Crystal, Symmetry, Case, observed, Functional, Result
Ti3N2O3, #36, +1.6% (001) biaxial strain, -, SCAN, hole effective mass m_h* harmonically averaged over directions 1.663 m₀
GeSi3, #160, pressure: 1 GPa, -, B3PW91, calculated VBM–CBM gap 1.63 eV
RuNiGeSi, #11, -, -, r2SCAN+rVV10, DOS within ~0.2 eV of E_F 0.306 states/eV per atom
zinc blende GaP, -, -, "formation enthalpy = -102.5 kJ/mol (zincblende, 300 K)", GGA-PBEsol, ΔE_f -0.41 eV atom⁻¹
MgZn3O4, #156, -1% (0001) biaxial strain, -, rigid-ion Morse (force field), E(ε) − E(0) 1.330 meV/atom; average in-plane stress (tensile positive) -1.846 GPa
WMoSe4, -, "sheet, uniaxial Δa/a_0 = +0.8%, with a the shortest lattice vector", -, HSE06@PBE, electron affinity χ 3.29 eV
CdZrO3, #161, -, -, SevenNet-0+D3(BJ) (machine-learned potential), bulk modulus K 162 GPa
HgZn3S4, #156, -, -, PET-MAD-S 1.6+D3(BJ) (machine-learned potential), single-crystal elastic constant C44 20.70 GPa